DFT results

Crystal  Space group  Theory  Formation energy per atom [eV/atom]
Ti3Cu4Ga4  Immm  DFT-r2SCAN  -0.3